Crystal  Symmetry  Case  Theory  Cell spin magnetic moment [μB]  Maximum local spin moment [μB]
Mg2GeO4  Fd-3m  Cd substituting for Ge, 1 in 8  optPBE-vdW  1.999  0.246